DFT results

triclinic Ba3Ga4O9 (P-1)
functional: r²SCAN
lattice thermal conductivity along the a axis at 300 K from the Boltzmann transport equation with r2SCAN: 1.40 W/(m·K)
BTE-calculated b-direction phonon thermal conductivity κph at 300 K in r2SCAN: 1.51 W/(m·K)
r2SCAN BTE lattice thermal conductivity along c at 300 K: 1.57 W/(m·K)
Λ50 at 300 K (phonon BTE, r2SCAN): 22.3 nm
isotropic average of the lattice thermal conductivity tensor at 300 K without isotopic disorder (phonon Boltzmann equation, r2SCAN meta-GGA): 1.51 W/(m·K)
four-phonon scattering fraction for heat-carrying modes at 300 K from the Boltzmann transport equation with r2SCAN: 25.6 %

Mn5O8 (C2/m)
functional: HSE
calculated bandgap energy: 2.3 eV

Sc6Ir2O (P21/c)
functional: Meep, on r²SCAN
wire-grid extinction ratio (ER) at λ = 248 nm: 26.2 dB
wire grid polarizer transmission (248 nm): 47 %

orthorhombic Nd2GaSe (Cmcm)
functional: Boltzmann equation in r²SCAN+rVV10
wave-like tunneling fraction of the lattice thermal conductivity at 300 K from the Boltzmann transport equation with r2SCAN: 2.11 %
mean ratio of phonon line width to phonon frequency at 300 K (DFT-BTE, r2SCAN): 1.09 %

rhombohedral HgGaSbTe (R3m)
functional: r²SCAN+rVV10, harmonic
lowest optical phonon frequency ω_opt(Γ) in r2SCAN (< 0 if imaginary): 24 cm^-1
highest q = 0 phonon frequency from the analytic part of the r2SCAN dynamical matrix: 212 cm^-1
lowest r2SCAN vibrational frequency among modes that double the unit cell (negative for an imaginary mode): 11 cm^-1
phonon ω_min (r2SCAN, negative if imaginary, else 0): 0 cm^-1
highest phonon frequency calculated with r2SCAN: 213 cm^-1
phonon DOS centroid (r2SCAN): 114 cm^-1

monoclinic Fe3Sn4 (C2/m)
functional: r²SCAN
volume per atom: 19 Å^3/atom

rhombohedral Ta2Nb3Mo2 (0001) (R-3m)
functional: r²SCAN
specific surface energy: 2.8 J m⁻²

monoclinic Sr2Ge3O8 (C2/m)
functional: r²SCAN
formation energy: -2.3 eV atom⁻¹